[r2SCAN] Na2CrO4 in I-42m, (100) surface, 5.5 Å film: surface energy per unit area = 0.27 J/m^2
[PET-OMat-S+D3(BJ) (machine-learned potential)] Na3HoCl6 in P21/c, (010) surface, 3.6 Å film: surface energy per unit area = 0.52 J/m^2
[PBEsol] hexagonal Ni2SnSb(11-20) in P-6m2, 5.9 Å slab: surface energy per unit area = 1.34 J/m^2
[HISS] rh-In2O3(11-20), 5.5 Å slab (remark: doubtful: it includes the strain energy of another functional's geometry): surface energy per unit area = 1.47 J/m^2
[mBEEF] MgZr2Pt in P4mm, (110) surface, 9.4 Å film (remark: doubtful: it includes the strain energy of another functional's geometry): surface energy per unit area = 1.49 J/m^2
[PET-MAD-S 1.6+D3(BJ) (machine-learned potential)] cubic CaYIr(1 1 0) in F-43m, 11.9 Å slab: surface energy per unit area = 1.11 J/m^2
[r2SCAN] trigonal PbSnS2(10-10) in P-3m1, 4.7 Å slab: surface energy per unit area = 0.19 J/m^2
[MS-B86bl] monoclinic Pd2Au2Ag3(1 0 0) in C2/m, 8.8 Å slab (remark: doubtful: it includes the strain energy of another functional's geometry): surface energy per unit area = 1.33 J/m^2
[HSE06] tetragonal TiRhCu2(1 0 0) in I4/mmm, 7.1 Å slab (remark: doubtful: it includes the strain energy of another functional's geometry): surface energy per unit area = 2.09 J/m^2
[HSE06] CaMn4Ge6 in I-42m, (001) surface, 4.4 Å film (remark: doubtful: it includes the strain energy of another functional's geometry): surface energy per unit area = 0.70 J/m^2
[HSE06] Mg5Ag4Zn in P4/mmm, (110) surface, 9.4 Å film (remark: doubtful: it includes the strain energy of another functional's geometry): surface energy per unit area = 0.84 J/m^2
[PBEsol] cubic Pd3In(3 1 1) in Pm-3m, 3.6 Å slab: surface energy per unit area = 1.70 J/m^2
[SevenNet-l3i5+D3(BJ) (machine-learned potential)] monoclinic K2Sn3Te5(1 0 0) in C2/m, 13.6 Å slab: surface energy per unit area = 0.25 J/m^2
[HISS] orthorhombic Cs2AgCl(0 0 1) in Cmcm, 9.8 Å slab (remark: doubtful: it includes the strain energy of another functional's geometry): surface energy per unit area = 0.16 J/m^2
[PBEsol] rhombohedral CsRbAuCl(11-20) in R3m, 12.0 Å slab: surface energy per unit area = 0.20 J/m^2
[r2SCAN] orthorhombic Sc5Si2Te2(1 1 0) in Cmce, 12.9 Å slab: surface energy per unit area = 1.32 J/m^2
[HSE12s] Hf4ZrC5 in I4/mmm, (110) surface, 9.2 Å film (remark: doubtful: it includes the strain energy of another functional's geometry): surface energy per unit area = 1.87 J/m^2
[WC] cubic Cs2KNiF6(1 1 0) in Fm-3m, 6.3 Å slab (remark: doubtful: it includes the strain energy of another functional's geometry): surface energy per unit area = 0.34 J/m^2
[HSE06] rhombohedral SnHgS2(11-20) in R-3m, 3.6 Å slab: surface energy per unit area = 0.09 J/m^2
[HSE06] Y2CuAl3 in P3m1, (11-20) surface, 4.4 Å film (remark: doubtful: it includes the strain energy of another functional's geometry): surface energy per unit area = 1.40 J/m^2
[LDA] Al4AsSb3 in P3m1, (11-20) surface, 10.6 Å film (remark: doubtful: it includes the strain energy of another functional's geometry): surface energy per unit area = 0.65 J/m^2
[HSE12s] Ba2LaAg6 in P6/mmm, (10-10) surface, 21.6 Å film (remark: doubtful: it includes the strain energy of another functional's geometry): surface energy per unit area = 0.59 J/m^2
[rVV10] tetragonal TaRu3Al2(1 1 0) in P4/mmm, 6.5 Å slab (remark: doubtful: it includes the strain energy of another functional's geometry): surface energy per unit area = 2.56 J/m^2
[PET-OMAD-S (machine-learned potential)] orthorhombic Ir2Rh(0 0 1) in Immm, 8.1 Å slab: surface energy per unit area = 3.33 J/m^2
[MS-PBEl] tetragonal Ba3Mg2(1 0 1) in P4/mmm, 8.4 Å slab (remark: doubtful: it includes the strain energy of another functional's geometry): surface energy per unit area = 0.43 J/m^2
[PBEsol+D3] orthorhombic MgCdZnSe3(0 1 0) in Imm2, 8.3 Å slab (remark: doubtful: it includes the strain energy of another functional's geometry): surface energy per unit area = 0.61 J/m^2
[SG4] hexagonal Y3NiSn5(10-10) in P-62m, 19.9 Å slab (remark: doubtful: it includes the strain energy of another functional's geometry): surface energy per unit area = 0.73 J/m^2
[Stillinger-Weber (force field)] HgZnTe2 in Pmn21, (100) surface, 8.9 Å film: surface energy per unit area = 0.55 J/m^2
[r2SCAN] tetragonal MgLaRhGe2(1 0 0) in I-4m2, 6.2 Å slab: surface energy per unit area = 1.41 J/m^2
[PBEsol] tetragonal Rh2PdSn(1 0 0) in I4/mmm, 6.1 Å slab: surface energy per unit area = 1.84 J/m^2
[vdW-DF-C09] rhombohedral CoPdNi5(11-20) in R3m, 3.8 Å slab (remark: doubtful: it includes the strain energy of another functional's geometry): surface energy per unit area = 2.87 J/m^2
[HSE06] L12 TaCo3 in Pm-3m, (311) surface, 4.3 Å film (remark: doubtful: it includes the strain energy of another functional's geometry): surface energy per unit area = 1.88 J/m^2